Computed values

Within LDA, Ge3Si2C3 in Fmm2 (remark: doubtful: it includes the strain energy of another functional's geometry) is found to have a formation energy from the elements of 0.33 eV atom⁻¹.

Within rVV10, NbZrS2Te2 in Cm is found to have a formation energy from the elements of -0.98 eV atom⁻¹.

InSbO2 in P63/mmc was studied in r2SCAN, where its formation energy from the elements equals -1.32 eV atom⁻¹.

Within HSE06, Ba3SnTi2O9 in P-3m1 is found to have a formation energy from the elements of -2.90 eV atom⁻¹.

Y2SiSe in P4/mmm was studied in HSE06, where its formation energy from the elements equals -1.50 eV atom⁻¹.

Within vdW-DF3-opt1, NbIr in P4/mmm is found to have a formation energy from the elements of -0.54 eV atom⁻¹.

Sr2N2Cl in C2/c was studied in HSE06, where its formation energy from the elements equals -1.16 eV atom⁻¹.

Within r2SCAN, ordered Ca4NBiTe0.5Se0.5 in Amm2 is found to have a formation energy from the elements of -1.42 eV atom⁻¹.

Within LDA, Cu2La2Sb2N in I4/mmm is found to have a formation energy from the elements of -0.60 eV atom⁻¹.

KOsF6 in R-3m was studied in HSE06, where its formation energy from the elements equals -2.29 eV atom⁻¹.

Within SOGGA, VNbAs2P2 in Cm is found to have a formation energy from the elements of -0.64 eV atom⁻¹.

InAl2GaAsBi3 in Pm was studied in PBEsol, where its formation energy from the elements equals 0.02 eV atom⁻¹.

Within PBEsol, PbHfO3 in R3m is found to have a formation energy from the elements of -2.64 eV atom⁻¹.

Within HSE06, BaSr2S3 in Immm is found to have a formation energy from the elements of -2.10 eV atom⁻¹.

Within r²SCAN+rVV10, Ba3Zr2PbO9 in P-3m1 is found to have a formation energy from the elements of -3.12 eV atom⁻¹.

Within r²SCAN+rVV10, NbTe2 in P63/mmc (remark: doubtful: it includes the strain energy of another functional's geometry) is found to have a formation energy from the elements of -0.52 eV atom⁻¹.

CaZrB4 in P6/mmm was studied in PBEsol, where its formation energy from the elements equals -0.63 eV atom⁻¹.

Within PBEsol, KCuO in Cmcm is found to have a formation energy from the elements of -0.97 eV atom⁻¹.

Within PBEsol, Sr4ZnCdBi4 in Cm is found to have a formation energy from the elements of -0.72 eV atom⁻¹.

MgAs2 in I4122 was studied in PBEsol, where its formation energy from the elements equals -0.30 eV atom⁻¹.

Within HSE06, In5NAs4 in R3m is found to have a formation energy from the elements of -0.11 eV atom⁻¹.

Within rev-vdW-DF2, Sr2In in I4/mmm is found to have a formation energy from the elements of -0.33 eV atom⁻¹.

Within r2SCAN, Y3NiGa3Si2 in P-62m is found to have a formation energy from the elements of -0.74 eV atom⁻¹.

Ca2Au2AsP in C2/m was studied in PET-OMat-S+D3(BJ) (machine-learned potential), where its formation energy from the elements equals -0.90 eV atom⁻¹.

Within HSE06, Al2B in P-3m1 is found to have a formation energy from the elements of 0.01 eV atom⁻¹.

BaAg3Ge in I4mm was studied in PBEsol, where its formation energy from the elements equals -0.25 eV atom⁻¹.

Within vdW-DF, HfRuNiZn in Pmmm (remark: doubtful: it includes the strain energy of another functional's geometry) is found to have a formation energy from the elements of -0.50 eV atom⁻¹.

Within LDA, BaLa2Ir in R3m is found to have a formation energy from the elements of -0.40 eV atom⁻¹.

Within optB88-vdW, BaInSi2Ge in Imm2 (remark: doubtful: it includes the strain energy of another functional's geometry) is found to have a formation energy from the elements of -0.16 eV atom⁻¹.

AgAuZnCl4 in I-4 was studied in PBEsol, where its formation energy from the elements equals -0.57 eV atom⁻¹.

Y4SbP2Se in P2/m was studied in r2SCAN, where its formation energy from the elements equals -1.85 eV atom⁻¹.

Within PBEsol, Ti3Fe3Ir3InGa2 in Imm2 is found to have a formation energy from the elements of -0.56 eV atom⁻¹.